DFT results

## PtNiTe₄ (C2/m, No. 12)
SCAN+rVV10 results
mean density of states in a window of roughly ±0.2 eV centred on EF: 0.482 states/eV per atom